rev-vdW-DF2 predicts that the step CpTiCl3 + AlCl3 -> CpTiCl2 + AlCl4 (all species adsorbed) on Al-terminated gamma-TiAl(110) (remark: DFT didn't follow the whole path; further bonds break past the saddle) has a Ti-Cl bond length in the transition state (breaking bond) of 3.17 angstrom, a length of the forming Cl-Al bond in the transition state of 2.77 angstrom, a transition-state imaginary-mode wavenumber with immobile slab atoms, sign dropped of 104 cm⁻¹, a q_ads(TS), net Bader charge of -2.69 e and a zero-point energy contribution to the forward activation barrier of 0.00 eV.